At the r²SCAN, without spin-orbit coupling, averaged at 300 K, over all directions level, CuGa3P2Se2 (P-4m2, no. 115) shows an avg. m_h* of 0.69 m₀.
According to r²SCAN, averaged at 300 K, over all directions, Ba2In2O5 (Ima2) has an avg. m_h* of 0.75 m₀.
At the r²SCAN+rVV10, averaged at 300 K level, ordered ZnTe0.5Se0.5 (P-4m2, no. 115) shows an avg. m_h* of 0.48 m₀.